When a surface Co atom (bonded to 9 Co, and to 2 C of the adsorbate; 0.1 Å above the adsorbate-free surface's top heavy atom; one of 2 alike) beside reacted MgCp2 (split into C5H5Mg (on Co) and C5H5 (on Co)) on bare Co(0001) (coverage 1.19 per nm²) is calculated with r2SCAN ΔSCF on r2SCAN+rVV10 geometries (remark: its lab check passed, but had no case like this; other products may be lower; about the mean of a spin-split line), the Co 2p3/2 core-level shift with respect to the substrate line is -0.13 eV, the Co 2p3/2 initial-state shift vs. the substrate line is -0.20 eV and the Co 2p3/2 core-level shift from the substrate line (final-state part only) is 0.07 eV.